DFT results

Task: estimate the RPBE against the same mixture relaxed again result for orthorhombic HfTaAs (Pnma, no. 62) (compare: mixture).
Answer: RPBE reaction energy for formation from the competing phases -21 meV/atom

Q: What does the study of a defect (r²SCAN, against HSE06's band edges) give for interstitial Co in Mg2C (Fm-3m)?
A: The defect formation enthalpy at mid-gap E_F under the growth conditions most favourable to the defect is 2.48 eV and the interstitial formation energy at mid-gap (elemental reference) is 2.48 eV.

Task: estimate the r2SCAN result for the (0001) facet of hexagonal Ru4Ir3 (P6_3/m, no. 176).
Answer: E_surf 2.75 J m⁻²

Task: estimate the a search for hops corrected in HSE06 (with a learned potential, which alone relaxed some or all structures) result for ilmenite-type manganese metastannate (remark: here with no correction for the supercell's size).
Answer: V_O diffusion barrier E_mig for transport in all three directions at the HSE06 level 1.29 eV

Q: What does r2SCAN give for the (011) facet of monoclinic AgVOF4 (P2_1/c, no. 14)?
A: The E_surf is 0.23 J m⁻².

Q: What does r2SCAN give for Sn2Si2O7 (P-1)?
A: The crystal density is 4.88 g/cm³, the ΔE vs. competing phases is 88 meV/atom and the cohesion energy is 5.57 eV atom⁻¹.

Q: What does r2SCAN give for tetragonal SrCa(O2)2 (P4/mmm, no. 123)?
A: The crystal density is 4.09 g/cm³, the ΔE vs. competing phases is 77 meV/atom and the cohesion energy is 4.59 eV atom⁻¹.

Q: What does r2SCAN give for hexagonal CoRu3 (P-6m2, no. 187)?
A: The shear elastic modulus is 161 GPa and the modulus of elasticity is 408 GPa.

Q: What does r2SCAN give for Na4CuTeO6 (C2/c) (remark: the magnetic order is undecided)?
A: The site magnetic moment (max.) is 0.64 Bohr magnetons, the magnetization is 0.08 T and the magnetic energy difference ΔE = E_other − E_FM (lowest-energy other order) is 0.0 meV per magnetic atom.

Task: estimate the r2SCAN result for tetragonal ScMn2B2 (I4/mmm, no. 139).
Answer: minimum site-exchange energy of two unlike atoms 3.22 eV

Q: What does r2SCAN give for the (01-12) facet of trigonal Sc3AgGa2 (P-3m1, no. 164)?
A: The E_surf is 1.39 J m⁻².

Task: estimate the r2SCAN result for the (321) facet of cubic Sm3Au3Sb4 (I-43d, no. 220) (remark: may be polar).
Answer: E_surf 0.97 J m⁻²

Q: What does r2SCAN give for monoclinic LaMg11Ni (C2/m, no. 12)?
A: The formation energy is -0.07 eV atom⁻¹.

Q: What does r²SCAN+rVV10 give for the (10-12) facet of NiAs-type scandium monotelluride (P6_3/mmc, no. 194)?
A: The E_surf is 0.89 J m⁻².

Q: What does r2SCAN give for BaTiN2 (Cmce)?
A: The magnetic moment per atom is 0.00 Bohr magnetons per atom.

Q: What does r2SCAN give for orthorhombic Ti5WRe6 (Immm, no. 71)?
A: The magnetic moment per atom is 0.00 Bohr magnetons per atom.

Q: What does the study of doping limits (r²SCAN, against HSE06's band edges) give for Tm2MgS4 thiospinel?
A: The E_CBM − E_pin for n-type doping is -0.61 eV, the p-type pinning energy relative to the VBM is 0.58 eV and the doping limit (lesser of n-type and p-type) is -0.61 eV.

Task: estimate the HSE06 result for pyrochlore Bi2Sn2O7 (Fd-3m).
Answer: smallest vertical energy difference, up to 5 eV, between the electron band and the next band near the conduction band edge in HSE06 0.32 eV

Task: estimate the r²SCAN+rVV10 result for AgCuHgSnSe4 (I-4).
Answer: crystal density 6.47 g/cm³, ΔE vs. competing phases 12 meV/atom and cohesion energy 3.08 eV atom⁻¹

Q: What does r2SCAN give for monoclinic LiGd2RuO6 (P2_1/c, no. 14)?
A: The calculated VBM–CBM gap is 1.30 eV.

Q: What does r²SCANh give for tetragonal Mg8ScAl15Ge8N32 (I-4, no. 82)?
A: The calculated VBM–CBM gap is 4.75 eV.

Task: estimate the r2SCAN result for monoclinic Sc5Zr4N10 (C2/m, no. 12).
Answer: surface energy γ of the lowest-energy face in its most stable termination at the nitrogen-rich limit 1.31 J m⁻² and work function Φ for the most stable facet and termination at the N-rich limit 2.84 eV

Task: estimate the r²SCAN+rVV10 result for La5As4Se (Immm).
Answer: atomic volume 29.1 Å³/atom

Task: estimate the r²SCANh result for tetragonal CuInSnSe4 (I-4, no. 82).
Answer: atomic volume 27.0 Å³/atom